{"formula": "HfV2Ga4", "sg": "I4/mmm", "case": "(101) surface, 4.0 Å film", "xc": "PBEsol", "surface energy γ [J/m²]": 1.63}